Simulation summary

ordered Ge₀.₂₅Si₀.₇₅O₂ (P4̄, #81), neutral vacant Si site (VSi) (site 1 of 2), vs. pure elements, 24 atoms/cell by MACE-MPA-0 (machine-learned potential) -> E_f 15.67 eV
Ge₃Se₂SnTe₂ (Pm, #6), neutral Te on the Se site (TeSe) (3-fold site), vs. pure elements, 32 atoms/cell by RPBE (remark: doubtful: it includes the strain energy of another functional's geometry) -> E_f 0.49 eV
SSb₄Se₂Te₃, neutral vacant Se site (VSe) (3-fold site) in a sheet, vs. pure elements, 20 atoms/cell by SCAN (remark: doubtful: it includes the strain energy of another functional's geometry) -> E_f 1.47 eV
Ni3Sn-type Ni₃Zr, neutral vacant Ni site (VNi), 24-atom simulation cell, Ni-rich chemical potentials by r2SCAN -> E_f 1.62 eV
GaAlP2 (Cm), neutral Al-on-Ga antisite (site 2 of 2), 32-atom cell, from the pure elements by PET-OMat-S+D3(BJ) (machine-learned potential) -> E_f -0.35 eV
polar orthorhombic O₂Zr, neutral O interstitial (Oᵢ), 24-atom simulation cell, Zr-rich chemical potentials by TPSS (remark: doubtful: it includes the strain energy of another functional's geometry) -> E_f 6.96 eV
ordered Mg₀.₅Hg₀.₅S (R3m, #160), neutral vacant S site (VS) (next to 1 Hg and 3 Mg), vs. pure elements, 28 atoms/cell by PBEsol -> E_f 2.48 eV
HgKSb (P6₃/mmc, #194), neutral Hg on the Sb site (HgSb), vs. pure elements, 24 atoms/cell by MACE-MPA-0 (machine-learned potential) -> E_f 0.65 eV
HgSSeZn (R3m, #160), neutral vacant Zn site (VZn) (next to 4 S), vs. pure elements, 48 atoms/cell by r2SCAN (remark: doubtful: it includes the strain energy of another functional's geometry) -> E_f 3.49 eV
Au₅CuSn₆ (R3̄, #148), neutral N interstitial (Nᵢ), vs. pure elements, 24 atoms/cell by r2SCAN -> E_f 1.72 eV
ScNi2 (Fd-3m), neutral Ni-on-Sc antisite, 24-atom cell, Ni-rich by r2SCAN -> E_f -0.43 eV
Sn7Si (P3m1), neutral Sn vacancy (site 6 of 7), 32-atom cell, Si-rich by PET-OMAD-S (machine-learned potential) -> E_f 1.59 eV